Computed values

compound & symmetry & method & electron MFP at room temperature from r²SCAN [nm] \\
\hline
TlRhTe$_2$ & P-3m1 & phonons alone in r2SCAN, at 300 K & 7.4 \\